Computed values

SF<sub>4</sub> adsorbate on a clean CoSi<sub>2</sub>(111) substrate ending in a Si/Co/Si trilayer (non-dissociative adsorption, θ = 0.91 nm⁻²) was studied in r2SCAN+rVV10 (remark: at best metastable, as a reacted form is lower in r2SCAN+rVV10), where its shortest nonbonded distance from adsorbate S to surface Si equals 3.58 Å and its largest change in S-F bond length on adsorption equals 0.014 Å.